At the rigid-ion Morse (force field) level, MgSiO3 (No. 161) (-2.4% uniaxial strain along [1-100]) shows a lowest optical phonon at the zone centre (negative if imaginary) of 203.7 cm⁻¹.
At the DFT-PBEsol level, Al2PAs (No. 160) (+0.5% biaxial strain in the (0001) plane) shows a lowest optical phonon at the zone centre (negative if imaginary) of 85.79 cm⁻¹ and a mean electronic relative permittivity of 8.929.
At the DFT-PBEsol level, LiPbN (No. 131) shows a lowest optical phonon at the zone centre (negative if imaginary) of -86.58 cm⁻¹.
At the PET-OMat-S (machine-learned potential) level, B1 HfC (-2.4% biaxial strain in the (001) plane, other dimensions held) shows a lowest optical phonon at the zone centre (negative if imaginary) of 372.6 cm⁻¹.
According to DFT (LDA), MgZnTe2 (No. 115) has a lowest optical phonon at the zone centre (negative if imaginary) of 48.66 cm⁻¹.
According to MACE-MPA-0 (machine-learned potential), Pb6S5Se (No. 164) has a lowest optical phonon at the zone centre (negative if imaginary) of 15.68 cm⁻¹.
According to DFT-PBEsol, GaN (+1% biaxial strain in the (0001) plane) has a lowest optical phonon at the zone centre (negative if imaginary) of 139.6 cm⁻¹, a mean electronic relative permittivity of 5.923 and a long-wavelength refractive index (mean over directions) of 2.434. In experiments on unstrained GaN (P63mc), the electronic permittivity is 5.35. In experiments on unstrained GaN (wurtzite, P63mc), the refractive index is 2.4 (at 555 nm, 300 K).
According to WC, SrCaAsBr (No. 123) has a lowest optical phonon at the zone centre (negative if imaginary) of 49.51 cm⁻¹.
At the revPBE level, MgSnN2 (P3m1) shows a lowest optical phonon at the zone centre (negative if imaginary) of 130.3 cm⁻¹.
According to SevenNet-l3i5 (machine-learned potential), hcp Li (+1.2% biaxial strain in the (11-20) plane) has a lowest optical phonon at the zone centre (negative if imaginary) of 80.61 cm⁻¹.
According to SevenNet-0 (machine-learned potential), Zr10Al3Sn3 (No. 189) has a lowest optical phonon at the zone centre (negative if imaginary) of 50.63 cm⁻¹.
At the DFT-PBEsol level, CO2 (No. 154) (at 2.5 GPa) shows a lowest optical phonon at the zone centre (negative if imaginary) of 202.3 cm⁻¹ and a mean electronic relative permittivity of 3.489.